Simulation summary

PBEsol gives tetragonal ordered Mg0.5Zn0.5GeP2 (I-4) a K0 of 76 GPa.

MACE-MPA-0 (machine-learned potential) predicts that FeAg5PdCu2 (Fmm2) has a K0 of 102 GPa.

PET-MAD-S 1.6+D3(BJ) (machine-learned potential) gives rhombohedral YInSe3 (R3c) a K0 of 64 GPa.

PET-OMat-S+D3(BJ) (machine-learned potential) gives monoclinic ordered In0.8Ga0.2P0.2Sb0.8 (Cm) a K0 of 46 GPa.

SevenNet-0 (machine-learned potential) gives AgGe2As3 (Cc) a K0 of 52 GPa.

PBEsol gives Fe8Si (I4/mmm) (remark: doubtful) a K0 of 192 GPa.

PBEsol gives tetragonal LiAgHgBr4 (I-4) a K0 of 13 GPa.

MACE-MPA-0 (machine-learned potential) predicts that Sc2GaAlN4 (C2/m) has a K0 of 213 GPa.

PBEsol gives tetragonal Ag5Cu4 (I4/mmm) a K0 of 134 GPa.

SevenNet-l3i5 (machine-learned potential) predicts that trigonal ordered Zr0.5Ti0.5As (P-3m1) has a K0 of 108 GPa.

PBEsol predicts that PdAu2Zn2 (R-3m) has a K0 of 154 GPa.

SevenNet-l3i5 (machine-learned potential) predicts that monoclinic Cd3Al2GaBi3Te3 (Cm) has a K0 of 35 GPa.